[r²SCAN] ThPtAl (10-10) (#189): vacuum work function = 2.94 eV
[r²SCAN] WMo (Cmmm), (201) surface: surface formation energy = 3.70 J m⁻²
[r²SCAN] BaSm2O4 (Pnma) (remark: 4f moments left out): magnetic moment = 0.00 μ_B/atom
[anisotropic Eliashberg theory in r2SCAN] YMo2Al4 (#139): r2SCAN superconducting critical temperature from the anisotropic Eliashberg equations with any spin–orbit coupling (SOC) correction applied = 0.0 K